| Compound | Symmetry | Theory | Result |
|---|---|---|---|
| La$_{2}$Ca$_{3}$Ge$_{3}$O$_{12}$ | Ia$\bar{3}$d | r²SCAN | enthalpy of formation -2.80 eV atom⁻¹ |
| InCuBaF$_{7}$(110) surface | C2/c | r²SCAN | surface formation energy 0.56 J m-2 |
| Ag$_{7}$Te$_{3}$S | Cm | r2SCAN+rVV10 | density ρ 7.53 g/cm³; formation energy ΔE$_{cp}$ relative to the most competing phases 56 meV/atom; crystal binding energy relative to isolated atoms 3.01 eV atom⁻¹; electronic DOS g(E$_{F}$) 0.38 per eV per atom |
| ZnMg$_{2}$N$_{2}$(110) surface | I4/mmm | r²SCAN | surface formation energy 0.72 J m-2 |
| Cu$_{4}$MgY | F$\bar{4}$3m | isotropic Eliashberg theory in r2SCAN | superconducting transition temperature from isotropic Eliashberg theory 0.0 K |
| wurtzite-derived WZn$_{3}$N$_{4}$ | - | r²SCAN | density ρ 7.43 g/cm³; formation energy ΔE$_{cp}$ relative to the most competing phases -188 meV/atom; crystal binding energy relative to isolated atoms 4.36 eV atom⁻¹ |
| ordered Mg$_{0.5}$Cd$_{0.5}$Te$_{0.75}$Se$_{0.25}$ | P$\bar{4}$m2 | r2SCAN+rVV10 with the gap of HSE06, with independent particles | k$_{film}$(633 nm) 0.00; film RI at 633 nm 2.66 |
| Ni14GaSi | P4/mmm | r²SCAN | average volume per atom 10.7 Å³ per atom |